When Hf2InN (P63/mmc) is calculated with DFT (r2SCAN), the cell volume per atom is 16.7 Å³/atom.

We ran r2SCAN+rVV10 on Hg2ZnTe3 (Imm2) and found that its magnetic moment per atom is 0.00 μB per atom.

When LaCu2Al4Si (Pmm2) is calculated with r2SCAN+rVV10, the cell volume per atom is 17.6 Å³/atom.

We ran r2SCAN+rVV10 on the (011) surface of K2ReF8 (Pnma) (remark: about 1.5 eV more on a face of like energy) and found that its depth of the conduction band minimum below the vacuum level in semilocal DFT is 3.95 eV and its ionisation energy I at the semilocal level is 5.73 eV.

We ran r2SCAN+rVV10 on Co3PdTe8 (C2/m) (remark: with most of the surface rearranged) and found that its elongation of the crystal's equilibrium form is 1.26, its flatness of the Wulff construction is 1.84, its Wulff area ratio A_{hkl}/A_total for the dominant form is 39 %, its Wulff-shape surface energy Σγ_hkl A_hkl/ΣA_hkl is 0.51 J/m2, its formation energy of a 5 nm nanoparticle is -0.108 eV/atom and its sphericity Ψ of the equilibrium particle shape is 0.82.

When wurtzite BeO (P63mc) is calculated with hybrid DFT (HSE06), the ΔH_f is -2.87 eV/atom. In experiments on it, the formation enthalpy is -143.1 kcal/mol (298 K).

When the (1 1 6) facet of Pt7InSi2 (I4/mmm) is calculated with the study of a molecule's splitting in DFT (r2SCAN, on a path from the gas that only a learned potential relaxed) (remark: on (116)), the E_a(H2S(g) dissociative adsorption, r2SCAN) is 0.00 eV.

We ran DFT (r2SCAN) on MgS (F-43m) and found that its conduction-band density of states effective mass is 0.28 m0, its hole density-of-states effective mass is 6.20 m0, its minimum interband spacing to the next-higher band over near-edge electron states is 4.28 eV, its effective electron mass m_n* in the direction of lowest mass is 0.28 m0, its maximum directional electron effective mass is 0.28 m0 and its abs(E_c↑ − E_c↓) is 0.00 eV.

We ran DFT (r2SCAN) on UCoGa5 (P4/mmm) and found that its magnetic moment per atom is 0.00 μB per atom.

When pyrochlore Sm2Sn2O7 is calculated with DFT (r2SCAN) (remark: 4f moments left out), the magnetic moment per atom is 0.00 μB per atom.

We ran DFT (r2SCAN) on the (1 1 3) facet of Ba2AgGa7 (P-4m2) and found that its surface energy is 0.81 J/m2.

When PbB4O7 (Pmn21) is calculated with DFT (r2SCAN), the ε_∞ is 3.70, the frequency of the softest optical mode at the Brillouin-zone center is 49 cm⁻¹ and the highest zone-centre phonon wavenumber with the longitudinal-optical (LO) correction is 1333 cm⁻¹.

We ran a fit to the RPA's screening (on r2SCAN's bands) on MgZn2Te3 (Cc) and found that its inverse screening length is 1.14 Å⁻¹.

We ran hybrid DFT (HSE06) on Ba2(CN2)I2 (C2/m) and found that its calculated energy gap is 4.67 eV.

When Ti2NbC2 (R-3m) is calculated with DFT (r2SCAN), the magnetic moment per atom is 0.14 μB per atom.

We ran DFT (r2SCAN) on La2ZnBi4 (P-4m2) (elements: metals) (remark: another defect is cheaper) and found that its lowest antisite pair formation energy is 2.24 eV.

We ran r2SCAN+rVV10 on the (0 0 1) facet of CoCd4In7Sn4As16 (I-4) and found that its surface energy is 0.82 J/m2.

We ran r2SCAN+rVV10 on Ag4HgGe2S7 (Cc) and found that its mass per unit volume is 5.36 g cm⁻³, its energy relative to the most stable decomposition products is 4 meV per atom and its cohesive energy E_c is 3.36 eV/atom. Experiment gives Ag4HgGe2S7 (Cc) a density of 5.321 g/cm³ (monoclinic, calculated from X-ray cell).

We ran DFT (r2SCAN) on CuHg2InSe4 (Cm) and found that its cell volume per atom is 26.9 Å³/atom.

We ran DFT (r2SCAN) on Cu2HgSnSe3S (Cm) and found that its ΔH_f is -0.34 eV/atom.

When ordered Ba0.5Sr0.5O2 (C2/m) is calculated with DFT (r2SCAN), the shear elastic modulus is 26 GPa and the Young's modulus is 67 GPa.

We ran DFT (r2SCAN) on UZr2N3 (Pnma) and found that its incompressibility is 228 GPa.

When Sr3Pd4P4 (Immm) is calculated with DFT (r2SCAN), the cell volume per atom is 19.9 Å³/atom.

We ran DFT (r2SCAN) on Cu2HgSiSe2S2 (C2) and found that its mass per unit volume is 5.77 g cm⁻³, its energy relative to the most stable decomposition products is 21 meV per atom and its cohesive energy E_c is 3.41 eV/atom.